## B5N3PAs in Imm2, +2.25% shear strain between [001] and [100]
GFN1-xTB (tight binding) results
remark: without LO-TO splitting
highest zone-center phonon frequency: 987 cm⁻¹

## Zn4O3S in I-42m, at 12 GPa
r2SCAN results
remark: without LO-TO splitting
highest zone-center phonon frequency: 568 cm⁻¹

## CsZnAs in P-6m2
HSE06 results
remark: without LO-TO splitting
highest zone-center phonon frequency: 231 cm⁻¹

## Hf3CN2 in I4/mmm
PBEsol results
remark: without LO-TO splitting
highest zone-center phonon frequency: 582 cm⁻¹

## BeCdSi2As4 in I-4, -1.5% uniaxial strain along [001]
HSE06 results
remark: without LO-TO splitting
highest zone-center phonon frequency: 481 cm⁻¹

## Hf2Ru in P4/mmm
PBEsol results
remark: without LO-TO splitting
highest zone-center phonon frequency: 203 cm⁻¹

## RbMg4P2As in P4/mmm, +2.4% uniaxial strain along [100]
HSE06 results
remark: without LO-TO splitting
highest zone-center phonon frequency: 357 cm⁻¹

## Sr6Bi3IBr2 in C2/m, +4.5% biaxial strain in the (001) plane
r2SCAN results
remark: without LO-TO splitting
highest zone-center phonon frequency: 124 cm⁻¹

## NaNiCl3 in R-3
HISS results
remark: without LO-TO splitting
highest zone-center phonon frequency: 270 cm⁻¹

## SnGeSi4 in P3m1
PET-OMAD-S (machine-learned potential) results
remark: without LO-TO splitting
highest zone-center phonon frequency: 458 cm⁻¹

## CoMo3 in Immm, +1% uniaxial strain along [001], other dimensions held
PBEsol results
remark: without LO-TO splitting
highest zone-center phonon frequency: 261 cm⁻¹

## Ge5C in P2_1, +4.5% uniaxial strain along [010], other dimensions held
PET-MAD-S 1.6 (machine-learned potential) results
remark: without LO-TO splitting
highest zone-center phonon frequency: 536 cm⁻¹

## InGaPAs in R3m
LDA results
remark: without LO-TO splitting
highest zone-center phonon frequency: 360 cm⁻¹

## Y2O2BrI in P4mm, +6.75% shear strain between [110] and [001]
rVV10 results
remark: without LO-TO splitting
highest zone-center phonon frequency: 514 cm⁻¹

## MnNi7 in Fm-3m
MEAM (force field) results
remark: without LO-TO splitting
highest zone-center phonon frequency: 328 cm⁻¹

## PbHgS2 in Pmc2_1, on the lattice of CdHgS2
PBEsol results
remark: without LO-TO splitting
highest zone-center phonon frequency: 289 cm⁻¹

## MgSn2P2 in Cmc2_1
r2SCAN results
remark: without LO-TO splitting
highest zone-center phonon frequency: 365 cm⁻¹

## SiCl3 in R-3, at 8 GPa
optPBE-vdW results
remark: without LO-TO splitting
highest zone-center phonon frequency: 644 cm⁻¹

## HfTiAu2 in P4mm
HSE06 results
remark: without LO-TO splitting
highest zone-center phonon frequency: 260 cm⁻¹

## YGeNO2 in Imma
MACE-MPA-0 (machine-learned potential) results
remark: without LO-TO splitting
highest zone-center phonon frequency: 721 cm⁻¹

## CsLi2BiBr6 in R-3, +1% biaxial strain in the (10-10) plane, other dimensions held
r2SCAN results
remark: without LO-TO splitting
highest zone-center phonon frequency: 242 cm⁻¹

## Ag4SrP2 in R-3m
PET-OMat-S (machine-learned potential) results
remark: without LO-TO splitting
highest zone-center phonon frequency: 223 cm⁻¹

## AuSnSb in P3m1, at 3 GPa
PET-MAD-S 1.6 (machine-learned potential) results
remark: doubtful: it relaxed to a cell whose proportions differ from the given one's by over 8%; without LO-TO splitting
highest zone-center phonon frequency: 143 cm⁻¹

## fluorite-type AuIn2, +1% biaxial strain in the (110) plane
HSE06 results
remark: without LO-TO splitting
highest zone-center phonon frequency: 117 cm⁻¹